Computed values

formula	system	theory	remark	result
CaMgSi2O6 in the amorphous state	reaction Mg-O + NH3 → Mg-NH2 + H-O of one molecule with one Mg-O bond, at one 2.1 Å bond picked for a low transition state, with the attacked Mg bonded to 5 O, and the leaving O to 1 Si, 2 Mg and 1 Ca at angles of 94°, 96° and 163° to the bond, with the molecule beside it, before it reacts	r2SCAN+rVV10	a learned potential made the glass; other bonds change too	distance from the attacked Mg to the leaving O 3.12 Å; distance from the attacked Mg to the molecule's N 2.11 Å; distance from the molecule's N to the transferred H 1.03 Å; distance from the leaving O to the transferred H 2.29 Å
amorphous MgAl2O4	reaction Mg-O + HF → Mg-F + H-O of one molecule with one Mg-O bond, at one 2.09 Å bond picked as typical, with the attacked Mg bonded to 4 O, and the leaving O to 2 Al and 2 Mg at angles of 84°, 102° and 129° to the bond, in the product	r2SCAN+rVV10	a learned potential made the glass; other bonds change too; the molecule falls apart with no barrier	distance from the attacked Mg to the leaving O 2.88 Å; distance from the attacked Mg to the molecule's F 2.00 Å; distance from the molecule's F to the transferred H 3.23 Å; distance from the leaving O to the transferred H 0.99 Å